[r²SCAN+SOC] BiCa2O6Sn [R3], neutral bismuth-on-calcium antisite defect (Bi_Ca) (site 1 of 2), 30-atom cell, from the pure elements: defect formation enthalpy ΔH_f = 4.3 eV
[r²SCAN+rVV10] Pt3AuZn2 [P4/mmm], neutral Pt vacancy (next to 4 Au, 4 Pt and 4 Zn), 24-atom cell, from the pure elements: defect formation enthalpy ΔH_f = 1.0 eV
[SevenNet-0 (machine-learned potential)] C5MoSi2Ti2 [R3m], neutral titanium-on-silicon antisite defect (Ti_Si) (site 2 of 2), 40-atom cell, from the pure elements: defect formation enthalpy ΔH_f = -0.4 eV
[r²SCAN+D3(BJ)] AuMgSc2 [P4/mmm], neutral magnesium-on-gold antisite defect (Mg_Au), 32-atom cell, from the pure elements: defect formation enthalpy ΔH_f = 1.9 eV
[r2SCAN] Cd8Se7Te [Pm], neutral missing selenium atom (v_Se) (site 2 of 5), 32-atom cell, from the pure elements: defect formation enthalpy ΔH_f = 3.2 eV
[PET-OMAD-S (machine-learned potential)] NiPd3Si4 [Pm], neutral missing silicon atom (v_Si) (site 3 of 4), 32-atom cell, from the pure elements: defect formation enthalpy ΔH_f = 1.1 eV
[r²SCAN+SOC] CuIn2 [I41/acd], neutral Cu-on-In antisite (10-fold site), 24-atom cell, In-rich (remark: doubtful: it includes the strain energy of another functional's geometry): defect formation enthalpy ΔH_f = 1.1 eV
[r²SCAN+SOC] Cd3Se2Te2Zn [Pmm2], neutral missing cadmium atom (v_Cd) (site 3 of 3), 32-atom cell, from the pure elements (remark: doubtful: it includes the strain energy of another functional's geometry): defect formation enthalpy ΔH_f = 2.8 eV